DFT-PBE gives Pt5NiGeSi5 (Pm) a formation energy of -0.5 eV per atom.